First-principles data

1. aqueous [Sn(C6H6O7)(H2O)2] complex, square pyramidal, singlet, ligand bound by 1 alcohol OH and 2 carboxyl O, protonated at carboxyl O and coordinated alcohol O; ligand, in any protonation state: citrate: B3LYP-D4/C-PCM with 12 explicit outer waters mean bond length from Sn to the ligand's carboxyl O 2.248 Å, mean bond length from Sn to the ligand's alcohol OH 2.429 Å, mean bond length from Sn to water 2.578 Å, number of hydrogen bonds donated to the outer waters 4, number of hydrogen bonds accepted from the outer waters 5